DFT results

At the RPBE level, a single Mo adatom on one layer of pseudomorphic Nb on W(110) (remark: not checked against measurements; the added element's arrangement is assumed) shows a hopping diffusion barrier in the easiest direction of 0.341 eV.
At the RPBE level, one Cu adatom on Cu(100) with substitutional Ta at x = 0.25 in the first atomic layer (remark: not checked against measurements; the adatom is partly embedded, or the surface buckles under it; the added element's arrangement is assumed) shows a hopping diffusion barrier in the easiest direction of 0.429 eV and a barrier for exchange with a surface atom of 0.228 eV.
According to rev-vdW-DF2, an Ir adatom on bare TaC(100) (remark: the same calculation in r2SCAN+rVV10 missed its lab check on barriers) has a hopping diffusion barrier in the easiest direction of 0.569 eV.
According to r²SCAN+rVV10, a single Mo adatom on Ta(110) with Ti in a quarter of its top layer (remark: not checked against measurements; the slab's magnetism may be an artefact; the added element's arrangement is assumed) has a hopping diffusion barrier in the easiest direction of 0.695 eV.
At the DFT (PBEsol) level, a single Cu adatom on Ru(0001) with 0.25 ML Co substituted into the top layer (remark: not checked against measurements; the added element's arrangement is assumed) shows a hopping diffusion barrier in the easiest direction of 0.199 eV.
According to r²SCAN+rVV10, a single C adatom on monolayer WSe2 (remark: this method missed its lab check on barriers; the adatom is metastable, as it's lower once it enters or rearranges the surface; it may sink or react before it hops) has a hopping diffusion barrier in the easiest direction of 2.750 eV.
At the DFT (PBEsol) level, a single Mo adatom on Ir(111) with a quarter monolayer of I (remark: not checked against measurements; the adatom is metastable, as it's lower once it enters or rearranges the surface; the added element's arrangement is assumed) shows a hopping diffusion barrier in the easiest direction of 0.579 eV.
At the rev-vdW-DF2 level, an isolated Si adatom on clean Ta-terminated θ-TaN(0001) (remark: the same calculation in r2SCAN+rVV10 missed its lab check on barriers) shows a hopping diffusion barrier in the easiest direction of 0.421 eV.